Al2O3(0001) (α phase, clean surface), ordered monolayer of the carboxylic acid C12H24O2 (R-COOH → RCOO* + H*, R = undecyl, H* on a surface anion)
functional: rev-vdW-DF2
remark: this kind of calculation missed its lab check
packing density with the lowest energy per molecule (out of 2.56, 3.41 and 5.11): 3.41 molecules/nm²

bare Cu(100), ordered monolayer of the phosphonic acid C6H7O3P (R-PO(OH)2 → RPO3H* + ½ H2, R = phenyl)
functional: rev-vdW-DF2
remark: this kind of calculation missed its lab check; at one density or more, a proton has passed between the heads, so the equation gives their average form
packing density with the lowest energy per molecule (out of 3.94, 4.51 and 5.26): 3.94 molecules/nm²

clean W(110), ordered monolayer of the carboxylic acid C13H26O2 (R-COOH → RCOO* + ½ H2, R = dodecyl)
functional: BEEF-vdW on rev-vdW-DF2 geometries
remark: this kind of calculation missed its lab check; at one density or more, a carboxylate has bent over, and binds through its carbon too; at one density or more, a packing with broken molecules is lower, so the layer may not last
packing density with the lowest energy per molecule (out of 3.54, 4.04 and 4.72): 4.72 molecules/nm²

clean Mo(110), ordered monolayer of the thiol C6H5F9S (R-SH → RS* + ½ H2, R = 1H,1H,2H,2H-perfluorohexyl)
functional: optB88-vdW on rev-vdW-DF2 geometries
remark: this kind of calculation missed its lab check
packing density with the lowest energy per molecule (out of 2.38, 2.86 and 3.58): 2.86 molecules/nm²

unmodified TiN (100) surface, ordered monolayer of the carboxylic acid C13H10O2 (R-COOH → RCOO* + ½ H2, R = biphenyl-4-yl)
functional: r2SCAN+rVV10 on rev-vdW-DF2 geometries
remark: this kind of calculation missed its lab check
packing density with the lowest energy per molecule (out of 3.2, 3.74 and 4.48): 4.48 molecules/nm²

bare m-HfO2(-111) surface, ordered monolayer of the thiol C2H6S (R-SH → RS* + H*, R = ethyl, H* on a surface anion)
functional: optB88-vdW on rev-vdW-DF2 geometries
remark: this kind of calculation missed its lab check; at one density or more, protons moved, so the layer isn't quite the equation's product
packing density with the lowest energy per molecule (out of 2.29 and 4.58): 2.29 molecules/nm²

unmodified Cu2O (111) surface, ordered monolayer of the phosphonic acid C4H11O3P (R-PO(OH)2 → RPO3H* + H*, R = butyl, H* on a surface anion)
functional: rev-vdW-DF2
remark: this kind of calculation missed its lab check; a non-stoichiometric surface may be more stable; at one density or more, not every molecule is bonded to the surface; at one density or more, protons moved, so the layer isn't quite the equation's product; at one density or more, includes a rearrangement of the surface
packing density with the lowest energy per molecule (out of 3.23 and 4.84): 3.23 molecules/nm²

clean Ru(0001), ordered monolayer of the carboxylic acid C13H23F3O2 (R-COOH → RCOO* + ½ H2, R = 12,12,12-trifluorododecyl)
functional: optB88-vdW on rev-vdW-DF2 geometries
remark: this kind of calculation missed its lab check
packing density with the lowest energy per molecule (out of 3.17, 3.97 and 4.54): 4.54 molecules/nm²

bare monoclinic WO3(001), ordered monolayer of the sulfonic acid C10H5F17O3S (R-SO3H → RSO3* + H*, R = 1H,1H,2H,2H-perfluorodecyl, H* on a surface anion)
functional: rev-vdW-DF2
remark: this kind of calculation missed its lab check; at one density or more, protons moved, so the layer isn't quite the equation's product
packing density with the lowest energy per molecule (out of 1.84 and 3.69): 3.69 molecules/nm²

pristine (101) face of TiO2 in the anatase structure, ordered monolayer of the thiol C11H24S (R-SH → RS* + H*, R = undecyl, H* on a surface anion)
functional: BEEF-vdW on rev-vdW-DF2 geometries
remark: this kind of calculation missed its lab check; at one density or more, protons moved, so the layer isn't quite the equation's product
packing density with the lowest energy per molecule (out of 2.58, 3.45 and 5.17): 2.58 molecules/nm²

clean Co(0001), ordered monolayer of the phosphonic acid C6H7O3P (R-PO(OH)2 → RPO3* + H2, R = phenyl)
functional: r2SCAN+rVV10 on rev-vdW-DF2 geometries
remark: this kind of calculation missed its lab check
packing density with the lowest energy per molecule (out of 3.17, 3.81 and 4.76): 4.76 molecules/nm²

bare Ir(111), ordered monolayer of the thiol C8H18S (R-SH → RS* + ½ H2, R = octyl)
functional: rev-vdW-DF2
remark: this kind of calculation missed its lab check
packing density with the lowest energy per molecule (out of 3.93, 4.49 and 5.24): 3.93 molecules/nm²

bare m-ZrO2(-111) surface, ordered monolayer of the thiol C12H10S (R-SH → RS* + H*, R = biphenyl-4-yl, H* on a surface anion)
functional: rev-vdW-DF2
remark: this kind of calculation missed its lab check; at one density or more, protons moved, so the layer isn't quite the equation's product
packing density with the lowest energy per molecule (out of 2.25 and 4.51): 2.25 molecules/nm²

α-SiO2(0001) (quartz) bearing 9.7 geminal Si-OH groups per nm², ordered monolayer of the aminosilane C16H34F3NSi (O-H* + R-SiMe2(NMe2) → O-SiMe2R* + HNMe2, R = 12,12,12-trifluorododecyl)
functional: r2SCAN+rVV10 on rev-vdW-DF2 geometries
remark: this kind of calculation missed its lab check
packing density with the lowest energy per molecule (out of 1.95, 2.44 and 3.25): 1.95 molecules/nm²